Calculated properties

- splitting of surface-bound Rh(CH3C(O)CHC(CH2)O)(C2H4)2 into surface-bound Rh(C2H4)2 and CH3C(O)CHC(CH2)O on rhodium(111): rev-vdW-DF2 (remark: this method missed its lab check) intrinsic activation energy of the surface step, from the adsorbed reactant 0.43 eV
- gas-phase reaction W(CO)5(PH3) → W(CO)5 + PH3: a collision-limit estimate on PBE0-D3(BJ) (remark: not checked against measurements) log10(k∞,max/s⁻¹) at 200 °C -0.6, log10(k∞,max/s⁻¹) at 300 °C 2.7, log10(k∞,max/s⁻¹) at 400 °C 5.0
- 4H-SiC (P63mc), interstitial Fe, net spin 0 μB at charge +2 and 1 μB at charge +1, in a metastable form at charge +1: r2SCAN meta-GGA (remark: such energies were too low in their lab check) vertical photoluminescence energy for electron capture at charge +2 1.32 eV, Franck-Condon photoionization energy for electron release from charge +1 2.04 eV, vertical PL energy, valence band hole captured by the defect at q = +1 0.57 eV, vertical photoionization energy for hole emission from charge state +2 1.29 eV
- amorphous SiOC (9 at.% C, no H, modeled as Si42C10O64), reaction Si-O + HCl → Si-Cl + H-O of one molecule with one Si-O bond, transition state of attack on Si bonded to 3 O and 1 C at one representative 1.67 Å bond, displacing O bonded to 2 Si at 131° to that bond: r2SCAN+rVV10 (remark: the glass is a bond-switching model) partial charge of the attacked silicon from Bader analysis 2.99 e, atoms-in-molecules (AIM) net charge of the leaving oxygen -1.54 e, partial charge (Bader) on the molecule's Cl -0.66 e, q_Bader(transferred H) 0.65 e